Calculations on the Mg2Ge(111)/BaF2(111) interface, fit 3 with r2SCAN+rVV10 yield a work of interfacial separation of 0.602 J/m2, a shortest film–substrate distance of 1.89 Å and an interface dipole potential step ΔV of 1.10 eV.
Calculations on the Y2GeO5(10-1)/hexagonal MoTe2(0001) interface with r2SCAN+rVV10 yield a work of interfacial separation of 0.342 J/m2, a shortest film–substrate distance of 3.28 Å and an interface dipole potential step ΔV of 0.372 eV.
Calculations on I4/mmm WSi2(110) on R3m BaTiO3(11-20) with r2SCAN+rVV10 (remark: this method failed a lab check: work of separation) yield a work of interfacial separation of 1.53 J/m2.
With r2SCAN+rVV10, we obtain for C2/m TaSb2(001) on Pmc21 AlInN2(110) [wurtzite (10-10)] (remark: this method failed a lab check: work of separation) a work of interfacial separation of 2.42 J/m2.